compound; system; functional; length of the shortest bond between central Co and ligand C [Å]; longest Co(center)–C(ligand) distance [Å]; angle subtended at Co by two C atoms [deg]; minimum C–Co–Cp angle [deg]; ∠(C–Co–Cp)_max [deg]
gaseous CoCp(CO)(CNMe); name: carbonyl(cyclopentadienyl)(methyl isocyanide)cobalt; ωB97X-D3(BJ); 1.736; 2.115; 93; 132; 135